Computed values

With r2SCAN meta-GGA, we obtain for monoclinic Sc-Hf-Co compound Sc2HfCo2 (C2/c) an average partial charge on scandium by Bader partitioning of 1.47 e, an average partial charge on hafnium by Bader partitioning of 0.63 e and an average partial charge on cobalt by Bader partitioning of -1.78 e. With r2SCAN meta-GGA, we obtain for orthorhombic calcium hafnium fluoride (CaHf2F11) (Ibam) an average partial charge on calcium by Bader partitioning of 1.74 e, an average partial charge on hafnium by Bader partitioning of 2.94 e and an average partial charge on fluorine by Bader partitioning of -0.69 e. Calculations on cubic Zr-Mo-Ni compound Zr4MoNi (F-43m) with r2SCAN meta-GGA yield an average partial charge on zirconium by Bader partitioning of 0.97 e, an average partial charge on molybdenum by Bader partitioning of -1.72 e and an average partial charge on nickel by Bader partitioning of -2.15 e. Calculations on monoclinic SeBr2Cl3F6 (C2/m) with r2SCAN+rVV10 yield an average partial charge on selenium by Bader partitioning of 3.50 e, an average partial charge on bromine by Bader partitioning of 0.27 e, an average partial charge on chlorine by Bader partitioning of -0.16 e and an average partial charge on fluorine by Bader partitioning of -0.59 e. With r2SCAN meta-GGA, we obtain for tetragonal V-W-Al compound V2WAl (P4/mmm) an average partial charge on vanadium by Bader partitioning of 0.54 e, an average partial charge on tungsten by Bader partitioning of -1.35 e and an average partial charge on aluminum by Bader partitioning of 0.27 e. Calculations on tetragonal Sr-Pt-Zn-In compound SrPt2ZnIn (I-4m2) with r2SCAN meta-GGA yield an average partial charge on strontium by Bader partitioning of 1.45 e, an average partial charge on platinum by Bader partitioning of -1.21 e, an average partial charge on zinc by Bader partitioning of 0.37 e and an average partial charge on indium by Bader partitioning of 0.60 e. With r2SCAN meta-GGA, we obtain for ScCr2S4 (Imma) an average partial charge on scandium by Bader partitioning of 1.84 e, an average partial charge on chromium by Bader partitioning of 1.34 e and an average partial charge on sulfur by Bader partitioning of -1.13 e. Calculations on orthorhombic La-Y-Ir-Al compound LaYIr2Al (Imm2) with r2SCAN meta-GGA yield an average partial charge on lanthanum by Bader partitioning of 1.37 e, an average partial charge on yttrium by Bader partitioning of 1.71 e, an average partial charge on iridium by Bader partitioning of -2.29 e and an average partial charge on aluminum by Bader partitioning of 1.51 e.